First-principles data

When the lithium silver tantalum selenide LiAg₂TaSe₄ (space group I-4) (-4.5% strain along [100], no Poisson relaxation) is calculated with DFT-HSE06 (remark: doubtful), the mean electron effective mass is 0.72 electron masses. We ran vdW-DF2 on KGaGeO₄ (space group C2) and found that its mean electron effective mass is 0.45 electron masses. When In2AlGaSe4 (space group P1) (-0.8% biaxial strain in the (010) plane) is calculated with DFT-PBEsol, the mean electron effective mass is 0.18 electron masses. We ran DFT (LDA) on C10H14O4Pt (space group P-1) (at 3 GPa) and found that its mean electron effective mass is 1.69 electron masses. We ran SOGGA11 on YSc2AlN4 (space group Cm) and found that its mean electron effective mass is 0.29 electron masses. We ran r2SCAN+D3(BJ) on C₇H₄BrNS (space group P2₁) and found that its mean electron effective mass is 2.38 electron masses. When YTaN2O (space group Pmc21) (at 5 GPa) is calculated with DFT-r2SCAN (remark: doubtful), the mean electron effective mass is 0.98 electron masses. We ran rev-vdW-DF2 on Zr₂HfS₄Se₂ (space group Cm) (remark: doubtful) and found that its mean electron effective mass is 0.55 electron masses.